SiSe2 [P21/c] by PET-OMat-S (machine-learned potential) (remark: doubtful: it includes the strain energy of another functional's geometry) → formation enthalpy -0.4 eV atom⁻¹; vs expt.: SiSe2 (phase not stated): formation enthalpy = -177.6 kJ/mol (single crystal, 298.15 K, fluorine combustion calorimetry)
ordered GaP0.25As0.5Sb0.25 [Pm] by LDA (remark: doubtful: it includes the strain energy of another functional's geometry) → formation enthalpy -0.2 eV atom⁻¹